{"formula": "anatase TiO2", "sg": "I41/amd", "case": "F on O's site next to Mg on Ti's site", "xc": "DFT-HSE06", "pair binding energy (> 0 is attractive) for EF at midgap [eV]": 0.51, "pair binding energy (> 0 is attractive) for EF at the CBM [eV]": 0.51, "pair binding energy (> 0 is attractive) for neutral pair from neutral constituents [eV]": 2.81}
{"formula": "Al2(B3O7)(OH)", "sg": "Pnma", "case": "(001) surface, ending in O over 2 Al, from the bulk band edges", "xc": "DFT-r2SCAN", "ionisation energy [eV]": 7.9}
{"formula": "Sr2Zr3O8", "sg": "C2/m", "case": "hole self-trapping", "xc": "DFT-r2SCAN", "self-trapping energy [eV]": 0.77, "energy level above the valence band maximum [eV]": 2.15, "lattice distortion energy [eV]": 1.38}
{"formula": "Sr2PO3N", "sg": "Pnma", "case": "(010) surface, ending in O over Sr2PON, from the bulk band edges", "xc": "DFT-r2SCAN", "ionisation energy [eV]": 5.0}
{"formula": "ZnTe", "case": "Si migration by the interstitial mechanism, zinc-blende, charge +2", "xc": "RPA+ on r2SCAN's orbitals", "remark": "this method missed its lab check", "activation energy for 3D migration [eV]": 1.17}
{"formula": "spinel CoRh2S4(311) surface", "case": "terminated by Rh over 3 S, from the bulk band edges", "xc": "DFT-r2SCAN", "electron affinity (EA) [eV]": 4.9}
{"formula": "MnPt2Cu(111) surface", "sg": "P4/mmm", "case": "terminated by MnPt2Cu over MnPt2Cu", "xc": "DFT-r2SCAN", "E_surf [J/m²]": 1.7}
{"formula": "delta-GeS2", "sg": "I41/acd", "case": "F on S's site, site 16d at 0 0.25 0.01", "xc": "r2SCAN+rVV10 with HSE06 band edges", "zero-phonon line for electron capture in charge state +1 [eV]": 1.71, "reorganization energy for electron capture by the q = +1 defect [eV]": 0.99, "mean energy of the phonons coupled to electron capture by a center of charge +1 [meV]": 18, "lower limit on the Huang–Rhys factor for electron capture by a center of charge +1": 54.4, "classical activation energy for non-radiative electron capture by a centre of charge +1 [eV]": 0.13, "Eem (radiative e⁻ capture, initial charge +1) [eV]": 0.73}
{"formula": "CdGaSbSe", "sg": "R3m", "case": "substitutional N on the Se site, defect formation energy minimized over growth conditions", "xc": "r2SCAN+rVV10 with HSE06 band edges", "defect formation energy of the 0 charge state for EF at the valence band edge [eV]": 2.21, "defect formation energy of the -1 charge state for EF at the valence band edge [eV]": 2.23}
{"formula": "ErCu4Au", "sg": "F-43m", "case": "(100) surface, ending in half a plane of Cu over Er", "xc": "DFT-r2SCAN", "E_vac − EF [eV]": 3.8}
{"formula": "magnesium chloride diammoniate (Mg(NH3)2Cl2)", "sg": "C2/m", "case": "substitutional Pr on the Mg site", "xc": "r2SCAN+rVV10 with HSE06 band edges", "remark": "The perfect crystal gains by a distortion that a defect or a carrier set off in another calculation, so it is probably unstable at 0 K, and these numbers are for the undistorted form", "full width at half maximum of the emission band at 300 K for hole capture at charge 0 [eV]": 0.57}
{"formula": "Sr3B6O11F2", "sg": "P21", "case": "missing Sr atom, Wyckoff position 2a (0.44, 0.64, 0.47)", "xc": "DFT-HSE06", "(−/2−) CTL above the VBM [eV]": 1.31, "(−/2−) CTL below the CBM [eV]": 5.94}